Calculated properties

carborundum [F-43m], in tension along [221], other stresses relaxed by DFT (r2SCAN) -> length of the most stretched Si–C bond at 0% tensile strain 1.886 Å, length of the most stretched Si–C bond at 1% tensile strain 1.898 Å, length of the most stretched Si–C bond at 2.5% tensile strain 1.918 Å, length of the most stretched Si–C bond at 5% tensile strain 1.954 Å, length of the most stretched Si–C bond at 7.5% tensile strain 1.994 Å, length of the most stretched Si–C bond at 10% tensile strain 2.038 Å